{"compound": "MoCoNi2Si5", "space_group": "I-4m2", "system": "(100) surface, 3.8 Å film", "method": "HISS", "remark": "doubtful: it includes the strain energy of another functional's geometry", "surface energy per unit area [J m-2]": 1.82}
{"compound": "PtPd9Bi2", "space_group": "P4/mmm", "method": "SCAN+rVV10", "electronic DOS in a window of about ±0.4 eV centered on the Fermi energy [states/eV per atom]": 0.966}
{"compound": "Y2Fe3Si", "space_group": "P63/mmc", "method": "PET-OMat-S (machine-learned potential)", "elastic tensor component C44 [GPa]": 43.32, "ν_VRH": 0.228, "longitudinal sound velocity v_l (polycrystalline) [km/s]": 4.785, "polycrystalline transverse sound velocity [km/s]": 2.839, "Debye characteristic temperature from elastic data [K]": 372.8}
{"compound": "rock-salt YN", "space_group": "Fm-3m", "system": "Zr substituting for Y, 1 in 27", "method": "GGA-PBEsol", "calculated ε(lowest unoccupied) − ε(highest occupied) [eV]": 0.000}
{"compound": "TiTa6W5(001) slab", "space_group": "Immm", "system": "20.5 Å film", "method": "r²SCAN", "calculated energy band gap [eV]": 0.00}
{"compound": "MgZn5O6", "space_group": "C2/m", "method": "EV93", "conduction-band effective mass [mₑ]": 0.23}
{"compound": "Li2InGaSe4", "space_group": "I-4", "system": "Pb substituting for Ga, 1 in 5", "method": "LDA", "remark": "doubtful: it includes the strain energy of another functional's geometry", "substitution energy E_sub [eV]": 1.63}
{"compound": "Pd2GeO6", "space_group": "C2/m", "system": "nanosheet, 1 layer", "method": "r²SCAN+D3(BJ)-ATM", "VBM depth below vacuum [eV]": 8.30}
{"compound": "Sr2PdAg", "space_group": "P4/mmm", "method": "PET-OMAD-S (machine-learned potential)", "softest optical mode frequency at q = 0 (negative if unstable) [cm-1]": 65.33}
{"compound": "Na3HoCl6(010) slab", "space_group": "P21/c", "system": "3.6 Å film", "method": "GGA-PBEsol", "conduction band minimum below the vacuum level [eV]": 6.21}
{"compound": "Ba2Sb2As3P", "space_group": "P1", "method": "r²SCAN", "mean nearest-neighbour (NN) distance of phosphorus for a coordination number of 2 [Å]": 2.447}
{"compound": "Sc10Ga3Bi3", "space_group": "P-62m", "system": "neutral vacancy on the Bi sublattice, 32-atom cell", "method": "HSE06", "electronic DOS in a window of about ±0.4 eV centered on the Fermi energy [states/eV per atom]": 0.544}
{"compound": "BaAl2Ge2(101) slab", "space_group": "I4/mmm", "system": "12.1 Å film", "method": "EV93", "calculated energy band gap [eV]": 0.00}
{"compound": "Sc5Ge3", "space_group": "P63/mcm", "method": "BEEF-vdW", "electronic DOS in a window of about ±0.4 eV centered on the Fermi energy [states/eV per atom]": 0.674}
{"compound": "La9AlSn2", "space_group": "P4/mmm", "system": "neutral La vacancy (site 2 of 4), 24-atom cell", "method": "GGA-PBEsol", "electronic DOS in a window of about ±0.4 eV centered on the Fermi energy [states/eV per atom]": 1.196}
{"compound": "theta-TaN(11-20) slab", "system": "4.4 Å film", "lab value": "TaN (phase not stated): work function = 4.3 eV (film, approximate, gate metal)", "method": "GGA-PBEsol", "electron work function [eV]": 4.22}
{"compound": "La2Zn6Ge3", "space_group": "P-62m", "system": "In atom occupying a Zn lattice site (7-fold site), 1 in 18", "method": "r²SCAN", "unit-cell parameter a [Å]": 7.726, "c lattice constant [Å]": 4.138, "average nearest-neighbor distance at the 7-coordinate dopant site [Å]": 2.827, "relative change in volume per atom [%]": 1.464}
{"compound": "Zr3CoAl3Sn2", "space_group": "P31m", "system": "neutral vacancy on the Al sublattice, 27-atom cell, from the pure elements", "method": "HSE06", "remark": "doubtful: it includes the strain energy of another functional's geometry", "defect formation enthalpy ΔH_f [eV]": 2.25}
{"compound": "Nb2Ni2GeSi(110) slab", "space_group": "Pmc21", "system": "9.8 Å film", "method": "HSE06", "calculated energy band gap [eV]": 0.00}
{"compound": "Pt2In3", "space_group": "P-3m1", "system": "Y atom occupying an In lattice site (11-fold site), 1 in 18", "method": "GGA-PBEsol", "remark": "doubtful", "substitution energy E_sub [eV]": -1.41}
{"compound": "MgY2Ga2(100) slab", "space_group": "P4/mbm", "system": "11.0 Å film", "method": "HSE06", "electron work function [eV]": 3.20}
{"compound": "Rh2Pt", "space_group": "P-3m1", "method": "optB86b-vdW", "calculated energy band gap [eV]": 0.00}
{"compound": "PbRuTeO6(11-20) slab", "space_group": "P312", "system": "7.9 Å film", "method": "GGA-PBEsol", "mean distance to the closest neighbouring atom [Å]": 1.918, "film thickness measured between the outermost atomic centers [Å]": 7.753, "closest atom–atom distance [Å]": 1.684}
{"compound": "BaAlGaSe4", "space_group": "Ama2", "method": "r²SCAN+D3(BJ)", "m_h* (harmonic average over directions) [mₑ]": 0.720, "BaGa2Se4–BaAl2Se4 mixing energy (Cccm endmembers as reference) [meV per atom]": 1.589}
{"compound": "Au2Sn2Sb(010) slab", "space_group": "Cmc21", "system": "18.8 Å film", "method": "HSE12s", "electronic DOS in a window of about ±0.2 eV centered on the Fermi energy [states/eV per atom]": 0.386}
{"compound": "HfTiGe4", "space_group": "Amm2", "system": "(010) surface, 3.7 Å film", "method": "AM05", "remark": "doubtful: it includes the strain energy of another functional's geometry", "surface energy per unit area [J m-2]": 1.71}
{"compound": "Sr2Au4Ge3Sb", "space_group": "C222", "method": "LDA", "electronic DOS in a window of about ±0.4 eV centered on the Fermi energy [states/eV per atom]": 0.384}
{"compound": "MgCd2SSe2(010) slab", "space_group": "Imm2", "system": "12.6 Å film", "method": "HLE17", "calculated energy band gap [eV]": 2.46}
{"compound": "MgRh2Ni", "space_group": "I-4m2", "system": "neutral Mg antisite on the Rh site (site 1 of 2), 32-atom cell", "method": "HSE06", "electronic DOS in a window of about ±0.4 eV centered on the Fermi energy [states/eV per atom]": 0.525}
{"compound": "Co2AgSn4", "space_group": "C2/m", "method": "r²SCAN", "V/N [Å³ per atom]": 19.6}
{"compound": "Hf2ZnC", "space_group": "P21/m", "system": "neutral Hf self-interstitial, 32-atom cell, from the pure elements", "method": "MACE-MPA-0 (machine-learned potential)", "defect formation enthalpy ΔH_f [eV]": 2.15}
{"compound": "BaV2CoO8", "space_group": "P-3", "system": "(10-10) surface, 4.5 Å film", "method": "r²SCAN", "VBM depth below vacuum [eV]": 7.57}